Calculated properties

formula  symmetry  case  functional  remark  result  experimental value
ordered Mg0.5Zn0.5P2  P21/c, no. 14  -  r²SCAN  -  volumetric mass density 2.78 g cm⁻³; formation energy with respect to competing phases 27 meV/atom; cohesion energy 3.20 eV per atom  -
rock-salt SrS  Fm-3m, no. 225  -  the study of doping limits (r2SCAN+rVV10, against HSE06's band edges)  -  p-type doping limit above the VBM -0.48 eV; depth of the n-type pinning level below the bottom of the conduction band -1.50 eV  -
TmZrGa4  C2/m  -  r²SCAN  -  cell volume per atom 18.3 Å^3/atom  -
TaW8  R-3, no. 148  -  r²SCAN  -  E_form -0.05 eV per atom  -
Mn3In2Cl8  C2/m, no. 12  -  r2SCAN+rVV10  -  volumetric mass density 3.42 g cm⁻³; formation energy with respect to competing phases 28 meV/atom; cohesion energy 3.46 eV per atom  -
Zr3N4  R-3m, no. 166  -  PBEsol  -  volumetric mass density 6.50 g cm⁻³; formation energy with respect to competing phases 44 meV/atom  Zr3N4 (phase not stated): density = 5.9 g/cm³
Ga2Al5IrO12  P-1  -  HSE06  -  calculated minimum direct energy gap 3.49 eV; calculated band gap with SOC 3.32 eV; formation energy with respect to competing phases 43 meV/atom  -
B2S3(021) slab  Cm, no. 8  -  r2SCAN+rVV10  may be polar  surface formation energy 0.37 J m-2  -
BaZnO2(0001) slab  P3121, no. 152  -  r²SCAN  -  surface formation energy 0.92 J m-2  -
CdSiP2(110) slab  Pna21, no. 33  -  r2SCAN+rVV10  -  surface formation energy 0.86 J m-2  -
Ta3V10S25  P-3m1, no. 164  -  r²SCAN  -  maximum atomic magnetic moment μ_max 1.73 μB; spontaneous magnetization 0.19 T; magnitude of the spin polarization at the Fermi level 100 %; lowest energy among non-FM spin configurations, referenced to FM -21 meV per magnetic atom  -
NaBeSb  P63/mmc  elements: metals  r2SCAN+rVV10  -  lowest antisite pair formation energy 2.90 eV  -
Hf3Ni3As4  I-43d, no. 220  -  r2SCAN+rVV10  -  magnetization M 0.00 μB/atom  -
TiNi4Cd  F-43m  interstitial C  r²SCAN  -  interstitial carbon binding energy -1.76 eV; ΔV on adding one C atom 9.2 Å³; ΔM_tot of the cell on adding one C atom 0.00 μB  -
Y5Co4Ga3  Pm, no. 6  -  r²SCAN  -  cell volume per atom 19.4 Å^3/atom  -
HfV3WOs  R3m, no. 160  -  r²SCAN  -  bulk modulus B0 237 GPa  -